First-principles data

With DD-PBE0 on HSE06 geometries, we obtain for the (Sn_Si + Au_Si) complex in silicon-I (charge state 0, total spin 1/2, point group approx. Cs) a total spin population on the Au atoms of 0.16 electrons, a total spin population on the Si atoms of 0.83 electrons and a total spin population on the Sn atoms of 0.01 electrons.
Calculations on an O atom (bonded to 1 In and 2 Ga at 1.86 to 2.09 Å) in amorphous In-Ga oxide (In:Ga = 1:5) (defect-free, quenched sample 3) with r2SCAN (remark: such values missed their lab check; a learned potential made the glass) yield a ¹⁷O quadrupole coupling C_Q (eQV_zz/h) of 6.99 MHz and an asymmetry η_Q of the quadrupole coupling tensor of 0.68.
Calculations on a C atom (in a molecule with no bond to the surface; bonded to 2 H and 2 C; one of 2 alike) of intact adsorbed 3-hexyne on (0001)-oriented α-Al2O3 with its surface hydroxylated to 15.3 bridging OH per nm² (surface concentration Γ = 0.73 nm⁻²) with PBEsol ΔSCF on r2SCAN+rVV10 geometries (remark: not checked against measurements) yield a core-level C 1s binding-energy shift (relative to C bonded to 2 H and 2 C in gaseous hexyne) of -1.08 eV.
With r2SCAN molecular dynamics, we obtain for the recoil ejection of HfCl from the surface of amorphous HfO2 with 6.7 OH per nm², then with OH replaced by Cl at 1.7 per nm² (13.71 eV recoil along the outward surface normal applied to HfCl as a unit, bridging ligands included, 6 Hf-O and 1 Cl-Hf surface bonds, Hf 3.57 Å beneath the topmost atom, 1.19 nm² supercell, T = 0 K, single MD trajectory, fragment taken as the kicked atoms with any ligands carried along, less any that detached) (remark: may be off, as the trajectory didn't conserve energy well; a learned potential made the glass) a peak binding force on the escaping fragment of 7.76 eV/Å and a fragment rise at F_max of 0.69 Å.
With r2SCAN, we obtain for an O atom (bonded to 1 In, 1 Ga and 1 Zn; 3.08 Å from the defect) at an O vacancy (charge +2; the missing O was bonded to 2 In and 1 Ga; nearest metals In at 2.2 Å, Ga at 2.8 Å, In at 3.0 Å, Zn at 3.2 Å and Ga at 3.3 Å) in amorphous In-Ga-Zn oxide (In:Ga:Zn = 1:3:2) (remark: not checked against measurements; a learned potential made the glass; without the cell's charged background, about 0.2 eV higher per unit of positive charge; with the core hole its sign may differ) an initial-state O 1s binding energy relative to the average for oxygen in the defect-free film of -0.33 eV and an initial-state ΔBE(O 1s) vs. the same atom without the defect of 0.13 eV.
Calculations on B1-phase GaN with Li occupying 8.33% and P occupying 8.33% of cation sites (no applied stress, one SQS realization with cell contents Ga40Li4P4N48) with r2SCAN+rVV10 (remark: this method missed its lab check) yield an energy above the wurtzite phase of 653.6 meV per formula unit.
Calculations on B on C's site next to Mg on C's site in C in Fd-3m (charge +1, C3v symmetry) with RPBE at r2SCAN's lattice yield a ⟨d(B–C)⟩ over 3 C neighbors of the defect B of 1.525 Å.
Calculations on the conversion of adsorbed CH3CH2I to adsorbed CH2CH2I plus adsorbed hydrogen on Ru(0001) covered beforehand by 1.3 hfac per nm² (1.59 nm² cell, hfac: hexafluoroacetylacetonate) with r2SCAN+rVV10//rev-vdW-DF2 (remark: the same calculation in rev-vdW-DF2 missed its lab check on clean surfaces' barriers; any barrier to entering the layer is left out; a reactant or product has no intact minimum; further bonds break past the saddle) yield an apparent activation energy relative to the gas-phase reactant of -1.62 eV.
With r2SCAN, we obtain for Cu-site Pd in amorphous Cu50Zr50 (sample mean, one value per site) (remark: not checked against measurements; a learned potential made the glass) a substitution energy relative to bulk Pd and bulk Cu of -0.91 eV.
With HSE06, we obtain for the (V_C + S_C) complex in 4H-silicon carbide in P63mc (4H polytype, charge +1, spin 1/2, on the hexagonal site of C and the quasi-cubic site of C, about Cs symmetry, nucleus: Si with 4 C at 1.88 to 1.91 Å, 3.1 Å from the atom with the most spin, mean of 2 alike) a Voronoi atomic spin population ρ of 0.006 electrons, a net s-electron spin within the atom's projector augmented-wave sphere of 0.001 electrons, a spin-up minus spin-down p occupation in the atom's PAW sphere of 0.002 electrons and a d-orbital spin population in the atom's PAW sphere of 0.001 electrons.
With optB88-vdW//rev-vdW-DF2, we obtain for an adlayer of dmap on Al/Cu-terminated η2-CuAl(001) (axes b < c < a) (1.23 nm² cell, dmap: 1-dimethylamino-2-propoxide) (remark: not checked against measurements) an E_form per adsorbate (average), coverage 0.8 nm⁻², gas-phase references CH4, H2O, NH3 and H2 of 2.00 eV, an E_form per adsorbate (average), coverage 1.6 nm⁻², gas-phase references CH4, H2O, NH3 and H2 of 1.96 eV, an E_form per adsorbate (average), coverage 2.4 nm⁻², gas-phase references CH4, H2O, NH3 and H2 of 2.01 eV and an E_form per adsorbate (average), coverage 3.2 nm⁻², gas-phase references CH4, H2O, NH3 and H2 of 2.41 eV.
Calculations on initially bare monoclinic WO3(001), after replacing 2.8 O per nm² by S (1.08 nm² cell) with r2SCAN+rVV10 yield a Bader charge state (average net charge) of newly added S attached to 1 W of -0.51 e and a mean S-W bond distance for added S coordinated to 1 W of 2.120 Å.
Calculations on the etch step (*O)2SiF2 + HF(g) → (*O)SiF3 + *OH (HF breaking the Si-O back bond; once the site has reacted with 2 HF) on bare α-quartz SiO2(0001) closed by siloxane bridges (in-plane cell area of 1.44 nm²) with r2SCAN+rVV10 (remark: this method missed its lab check on barriers) yield an energy barrier from the adsorbed reactants to the transition state of 0.79 eV, a relative TS energy (separated reactants = 0) of 0.51 eV and a reverse activation energy of 0.92 eV.
With PBEsol, we obtain for the band of the O-H stretch of hydrogen-bonded OH bonded to Ga and In (one mode per cell) at the reacting site after the step O-H* + TiCl4 → O-TiCl3* + HCl on amorphous InGaZnO4 slab bearing 6.9 OH per square nanometer of surface (simulation cell of 1.2 nm²) (remark: not checked against measurements; one small patch, and a learned potential made the glass; the product may have lower forms; rough, from few k-points) a per-cell infrared absorption intensity summed over x and y in the surface plane of 840 km/mol.
Calculations on a Ga atom (bonded to 4 O at 1.83 to 1.89 Å) (the higher in coupling of 2 such) in amorphous In-Ga-Zn oxide (In:Ga:Zn = 2:3:1) (defect-free, quenched sample 7) with HSE06 on r2SCAN geometries (remark: such values missed their lab check; a learned potential made the glass) yield a C_Q (e²qQ/h) of ⁷¹Ga of 21.5 MHz.
Calculations on BF3 on clean GaAs(110) (molecular adsorption, coverage 0.74 nm⁻²) with rev-vdW-DF2//r2SCAN+rVV10 (remark: the same calculation in r2SCAN+rVV10 missed its lab check) yield an E_ad (negative values indicate attraction to the surface) of -0.39 eV.